Calculated properties

α-cristobalite SiO₂(101) with 4.9 single Si-OH groups per nm², reaction O-H* + V(NMe2)4 → O-V(NMe2)3* + HNMe2 (first ligand exchange), 1.63 nm² cell by r2SCAN+rVV10 → net charge of the reacting O atom from Bader analysis of the transition state -1.54 e, net charge of the reacting H atom from Bader analysis of the transition state 0.58 e, net charge of the reacting V atom from Bader analysis of the transition state 1.90 e, net charge of the reacting N atom from Bader analysis of the transition state -1.19 e